Compound & Space group & Case & Functional & Remark & Formation energy [eV] \\
\hline
B$_{5}$P$_{3}$As$_{2}$ & R3m, #160 & neutral interstitial Li atom, 40-site supercell, all Δμ = 0 relative to the elemental phases & vdW-DF-cx & doubtful: it includes the strain energy of another functional's geometry & 1.63 \\
ZrTiO$_{4}$ & P2/c, #13 & neutral missing Zr atom, 36-site supercell, all Δμ = 0 relative to the elemental phases & r²SCAN & doubtful: it includes the strain energy of another functional's geometry & 15.44 \\
Heusler MnCo$_{2}$Ge & - & neutral Ge on the Co site, 32-site supercell, all Δμ = 0 relative to the elemental phases & PET-OMat-S (machine-learned potential) & - & 2.32 \\
AlB2-type TaB$_{2}$ & - & neutral interstitial H atom, 24-atom host supercell, Ta-rich regime & PBE & doubtful: it includes the strain energy of another functional's geometry & 2.54 \\
Hf$_{2}$TiSe$_{6}$ & C2/m, #12 & neutral Ti on the Hf site, 27-site supercell, all Δμ = 0 relative to the elemental phases & r2SCAN+D3(BJ) & - & 0.84 \\
MgZn$_{3}$O$_{4}$ & Cm, #8 & neutral missing Zn atom (site 3 of 3), biaxially strained by -2.4% in the (11$\bar{2}$0) plane, supercell of 32 atoms, pure-element chemical potentials & PET-OMat-S (machine-learned potential) & - & 5.35 \\
BaCd$_{2}$Sb$_{2}$ & P$\bar{3}$m1, #164 & neutral Cd self-interstitial, 30-site supercell, all Δμ = 0 relative to the elemental phases & PBEsol & - & 0.97 \\
GaSe & - & neutral Se on the Ga site in a sheet, 36-atom host supercell, Se-rich regime & WC & doubtful: it includes the strain energy of another functional's geometry & 1.86 \\
Sc2AlInN4 & Pmm2 & neutral In vacancy, under -1.6% of biaxial strain in the (001) plane (on the ordered crystal's own axes), 32-atom cell, from the pure elements & PET-OMat-S (machine-learned potential) & - & 3.70 \\
Cd$_{2}$Sn$_{3}$O$_{8}$ & C2/m, #12 & neutral Sn on the Cd site, 26-site supercell, all Δμ = 0 relative to the elemental phases & LDA & doubtful: it includes the strain energy of another functional's geometry & 0.00 \\
LT-TiPtGe & - & neutral missing Ge atom, 24-site supercell, all Δμ = 0 relative to the elemental phases & PBE & - & 3.69 \\
wurtzite SiC & - & neutral missing Si atom, biaxially strained by +1.5% in the (0001) plane, supercell of 36 atoms, carbon-rich & SevenNet-0 (machine-learned potential) & - & 7.05 \\
ScTaGe$_{2}$Te$_{2}$ & P4mm, #99 & neutral Te self-interstitial, 24-site supercell, all Δμ = 0 relative to the elemental phases & LDA & doubtful: it includes the strain energy of another functional's geometry & 6.00 \\
NbSnS$_{4}$ & P2/m, #10 & neutral Sn on the S site (next to 2 Nb and 1 Sn), 24-site supercell, all Δμ = 0 relative to the elemental phases & PBE+D3(BJ) & - & 0.62 \\
Ga$_{3}$Al$_{3}$PSb$_{5}$ & P3m1, #156 & neutral missing Al atom (site 1 of 3), 36-site supercell, all Δμ = 0 relative to the elemental phases & r²SCAN & doubtful: it includes the strain energy of another functional's geometry & 2.39 \\
Ti$_{3}$Co$_{3}$GeSi$_{2}$ & P31m, #157 & neutral Ge on the Si site, 27-site supercell, all Δμ = 0 relative to the elemental phases & vdW-DF-C09 & doubtful: it includes the strain energy of another functional's geometry & 0.57 \\
InTe & P63/mmc & neutral O interstitial, 32-atom cell, Te-rich & SevenNet-0+D3(BJ) (machine-learned potential) & - & -0.61 \\
InGa$_{2}$Al$_{3}$N$_{6}$ & Cm, #8 & neutral missing N atom (site 3 of 6), 24-site supercell, all Δμ = 0 relative to the elemental phases & PET-OMat-S (machine-learned potential) & - & 3.57 \\
K$_{4}$ZnAs$_{2}$ & R$\bar{3}$m, #166 & neutral interstitial Li atom, 28-site supercell, all Δμ = 0 relative to the elemental phases & PW91 & doubtful: it includes the strain energy of another functional's geometry & 0.66 \\
rhombohedral MoSe$_{2}$ & - & neutral missing Se atom (site 1 of 2), 36-atom host supercell, Se-rich regime & SevenNet-l3i5 (machine-learned potential) & doubtful: it includes the strain energy of another functional's geometry & 2.40 \\
ScAlCS & Pmm2 & neutral S vacancy, 32-atom cell, from the pure elements & LDA & doubtful: it includes the strain energy of another functional's geometry & 4.60 \\
Mn$_{2}$TeSe & R$\bar{3}$m, #166 & neutral missing Se atom, 28-site supercell, all Δμ = 0 relative to the elemental phases & PET-OMat-S (machine-learned potential) & - & 2.64 \\
Hf2Zr3TiN6 & P3m1 & neutral Ti vacancy, 48-atom cell, from the pure elements & PBEsol & - & 3.51 \\
RuB$_{2}$ & Pmmn, #59 & neutral B on the Ru site, 24-atom host supercell, Ru-rich regime & PET-MAD-S 1.6 (machine-learned potential) & - & 5.31 \\